DFT (PBEsol) run on C2As2Te, atomically thin sheet finished: density of states within about 0.4 eV of the Fermi energy = 0.234 states/eV per atom
DFT (PBE) run on hafnium titanium nitride (Hf2TiN3) in P2/m, monoclinic, point defect O_N (site 4 of 4), substitution level 1/12 finished: density of states within about 0.4 eV of the Fermi energy = 0.377 states/eV per atom
DFT-LDA run on MgHfP2 in R-3m, Se substituting for P, 1 in 14 finished: density of states within about 0.4 eV of the Fermi energy = 0.193 states/eV per atom
PBE+D3(BJ) run on NbWMo2S8 in P1, P substituting for S (site 5 of 8), 1 in 24 (remark: doubtful) finished: density of states within about 0.4 eV of the Fermi energy = 0.290 states/eV per atom
optB88-vdW run on titanium hafnium niobium carbide (TiHf3NbC5) in Cm, monoclinic, point defect Ti_Hf^{×} (site 1 of 3), 30-atom simulation cell finished: density of states within about 0.4 eV of the Fermi energy = 0.222 states/eV per atom
DFT (PBE) run on Mn-Co-Pt-Ni compound MnCoPt3Ni3 in P4mm, tetragonal, point defect Fe_Pt (next to 4 Co, 4 Ni and 4 Pt), x_Fe = 8.33% finished: density of states within about 0.4 eV of the Fermi energy = 1.100 states/eV per atom, spin polarization P close to the Fermi level = -39.85 %, total magnetization of the cell = 36.02 μ_B, largest local magnetic moment (spin contribution) = 3.532 μ_B
rev-vdW-DF2 run on molybdenum vanadium sulfide (MoVS4) in P-6m2, hexagonal, point defect Fe_V, substitution level 1/4 finished: density of states within about 0.4 eV of the Fermi energy = 0.186 states/eV per atom, total magnetization of the cell = 0.026 μ_B, largest local magnetic moment (spin contribution) = 0.011 μ_B
r²SCAN+rVV10 run on NiPS4 in C2/m, monoclinic finished: density of states within about 0.4 eV of the Fermi energy = 0.274 states/eV per atom, spin polarization P close to the Fermi level = 87.37 %, largest local magnetic moment (spin contribution) = 0.886 μ_B
r2SCAN meta-GGA run on D024 HfPt3 in P63/mmc, hexagonal, point defect Y_Hf (site 1 of 2), substitution level 1/8 finished: density of states within about 0.4 eV of the Fermi energy = 0.337 states/eV per atom
r2SCAN meta-GGA run on ThMn12-type Be12Ti, point defect Vac_Ti^{×}, 52-atom simulation cell finished: density of states within about 0.4 eV of the Fermi energy = 0.191 states/eV per atom
DFT (PBE) run on C16 Zr2Ni in I4/mcm, tetragonal, point defect Fe_Ni, substitution level 1/8 finished: density of states within about 0.4 eV of the Fermi energy = 1.203 states/eV per atom
DFT (PBEsol) run on B2 IrAl in Pm-3m, Ge substituting for Al, 6.25% Ge (remark: doubtful) finished: density of states within about 0.4 eV of the Fermi energy = 0.356 states/eV per atom
DFT-LDA run on ZrPtS2Se2 in P3m1 finished: density of states within about 0.4 eV of the Fermi energy = 0.145 states/eV per atom
DFT (PBE) run on A15 Mo3Ga finished: density of states within about 0.4 eV of the Fermi energy = 0.444 states/eV per atom
DFT-LDA run on rock-salt indium nitride in Fm-3m, cubic, point defect B_N, substitution level 1/16 (remark: doubtful: the average over energy may be far from the value at the Fermi level itself, and can even change the other way) finished: density of states within about 0.4 eV of the Fermi energy = 0.245 states/eV per atom
AM05 run on A15 Cr3Pt, point defect Cr_Pt^{×}, 32-atom simulation cell finished: density of states within about 0.4 eV of the Fermi energy = 1.266 states/eV per atom, largest local magnetic moment (spin contribution) = 0.001 μ_B
DFT (PBEsol) run on indium copper oxide (InCu3O2) in R-3m, rhombohedral finished: density of states within about 0.4 eV of the Fermi energy = 0.120 states/eV per atom
r²SCAN+SOC run on ordered Sn0.25Ge0.625Si0.125 in R3m, rhombohedral, point defect Bi_Sn (next to 4 Ge), x_Bi = 25% finished: density of states within about 0.4 eV of the Fermi energy = 0.206 states/eV per atom
PBEsol+D3(BJ) run on ordered SnS0.5Te1.5 in P2/m, monoclinic finished: density of states within about 0.4 eV of the Fermi energy = 0.502 states/eV per atom
DFT (PBE) run on Ti3CN2 in C2/m, monoclinic finished: density of states within about 0.4 eV of the Fermi energy = 0.343 states/eV per atom
DFT (PBE) run on titanium tantalum silicide (TiTaSi2) in Immm, orthorhombic, point defect As_Si, at a (010) biaxial strain of +1% (ordered structure's axes), site fraction 1/16 finished: density of states within about 0.4 eV of the Fermi energy = 0.518 states/eV per atom
r2SCAN meta-GGA run on YCBr in C2/m, monoclinic finished: density of states within about 0.4 eV of the Fermi energy = 0.249 states/eV per atom
GFN1-xTB (tight binding) run on titanium molybdenum rhenium sulfide (TiMo2ReS8) in Pmm2, orthorhombic, point defect Ti_Mo^{×} (site 1 of 2), 24-atom simulation cell (remark: doubtful: it relaxed to a cell whose proportions differ from the given one's by over 8%) finished: density of states within about 0.4 eV of the Fermi energy = 0.500 states/eV per atom
r2SCAN meta-GGA run on Bi-Pd compound BiPd in P63/mmc, hexagonal finished: density of states within about 0.4 eV of the Fermi energy = 0.456 states/eV per atom
DFT (PBEsol) run on Mg-Pb compound Mg5Pb in P-62m, hexagonal, point defect Sn_Mg (next to 10 Mg and 2 Pb), substitution level 1/30 finished: density of states within about 0.4 eV of the Fermi energy = 0.426 states/eV per atom
DFT (PBEsol) run on scandium tantalum hydride (ScTaH2) in Pmmm, orthorhombic, point defect Bi_Sc, 12.5% Bi doping, -0.75% biaxial strain in the (001) plane ({001} in the parent tetragonal cell) finished: density of states within about 0.4 eV of the Fermi energy = 0.411 states/eV per atom
GFN1-xTB (tight binding) run on niobium molybdenum selenide (NbMoSe4) in P-3m1, trigonal, point defect H_i^{×}, 36-atom simulation cell (remark: doubtful: the cell's symmetry or starting geometry may have kept it from a lower structure) finished: density of states within about 0.4 eV of the Fermi energy = 0.542 states/eV per atom
DFT-LDA run on manganese nickel titanium oxide (Mn3NiTi2O8) in R-3m, rhombohedral (remark: not the ground state) finished: density of states within about 0.4 eV of the Fermi energy = 0.526 states/eV per atom, spin polarization P close to the Fermi level = 34.32 %, largest local magnetic moment (spin contribution) = 4.468 μ_B
DFT-LDA run on Ga2NP in P3m1, trigonal, point defect N_i^{×}, 36-atom simulation cell finished: density of states within about 0.4 eV of the Fermi energy = 0.148 states/eV per atom
r2SCAN meta-GGA run on In6N5P in P3m1, neutral N vacancy (site 3 of 5), 36-atom cell finished: density of states within about 0.4 eV of the Fermi energy = 0.117 states/eV per atom
DFT (PBEsol) run on TlSbPBr in R3m, rhombohedral, point defect Vac_Sb^{×}, 28-atom simulation cell finished: density of states within about 0.4 eV of the Fermi energy = 0.245 states/eV per atom
r2SCAN meta-GGA run on hafnium tantalum niobium nitride (HfTaNb4N6) in Pm, monoclinic, point defect C_N (next to 1 Hf, 3 Nb and 2 Ta), substitution level 1/12 finished: density of states within about 0.4 eV of the Fermi energy = 0.294 states/eV per atom